DFT results

formula, symmetry, experiment, theory, result
CdIn2F4, I4/mmm, -, HSE06, theoretical least direct gap 2.25 eV
Sb2SiTe4, R-3m, -, HSE06, theoretical least direct gap 0.44 eV
Sc3VO6, R-3, -, r2SCAN+U, theoretical least direct gap 1.41 eV
Mn3TeO6, R-3, "density 5.19 g/cm³ (Mg3TeO6 type, pycnometry)", HSE06, theoretical least direct gap 2.69 eV; density 5.33 g/cm³; energy above competing phases 17 meV/atom
Rb2TeSe4, C2/m, -, HSE06, theoretical least direct gap 1.79 eV; theoretical band gap with spin-orbit coupling 1.62 eV
SrTi(BO3)2, R-3, -, HSE06, theoretical least direct gap 4.96 eV; theoretical band gap with spin-orbit coupling 4.83 eV
Ba2TiO4, I4/mmm, -, r2SCAN, theoretical least direct gap 2.39 eV
SrIn2P2, P6_3/mmc, -, HSE06, theoretical least direct gap 1.02 eV; theoretical band gap with spin-orbit coupling 1.02 eV